First-principles data

GaP (F-43m) with Se on 3.12% of the P sites (7.7×10²⁰ cm⁻³), periodic array of neutral dopants, at the undoped r2SCAN lattice, no spin-orbit coupling / LAK on r2SCAN geometries (remark: not checked against measurements) / number of free electrons per dopant 1
B-site-doped BAs (F-43m) with 5.7×10²⁰ Si atoms per cm³ (1.56% of that sublattice), periodically doped with neutral impurities, r2SCAN cell parameters from before doping, excluding SOC / DFT-r2SCAN (remark: not checked against measurements) / number of free electrons per dopant 1
MgZnO2, Pmc2₁ phase, with 12.5% of Mg replaced by Ce (2.6 × 10^21 cm^-3), ordered-alloy model without spin-orbit coupling, periodic arrangement of neutral dopant atoms, undoped bulk r2SCAN cell dimensions / TASK on r2SCAN geometries (remark: not checked against measurements; one dopant per cell can't show mixed charge states) / number of free electrons per dopant 1
rutile GeO2 (P42/mnm) with F on 1.04% of the O sites (7.5×10²⁰ cm⁻³), periodic array of neutral dopants, at the undoped r2SCAN lattice, no spin-orbit coupling / LAK on r2SCAN geometries (remark: not checked against measurements) / number of free electrons per dopant 1